DFT results

monoclinic V₂MoO₇ (No. 4) / r2SCAN+U+rVV10 (remark: the magnetic order is undecided) / largest atom-resolved magnetic moment: 0.85 Bohr magnetons / spontaneous magnetization: 0.11 T / energetic preference for ferromagnetism over the lowest-lying alternative ordering: 0.0 meV per magnetic atom